First-principles data

## Al/Cu(111) (single adatom)
r2SCAN+rVV10 results
adatom–Cu bond length (shortest) at the most stable site: 2.41 Å
adsorption height at the most stable site, measured from the clean surface's topmost atom: 1.88 Å
Bader charge at the most stable site: 0.88 e
Hirshfeld spin moment (absolute value) of the adsorbed atom at its global-minimum adsorption site: 0.00 μB
ΔE<sub>hcp</sub>-fcc: 0.024 eV